Calculations on the (111) Ni surface [Fm-3m] (thickness t = 18.0 Å) with DFT-PBEsol yield a theoretical E_gap of 0.00 eV. As measured, bulk Ni (Fm-3m) has a band gap of 0 eV (a metal, no gap).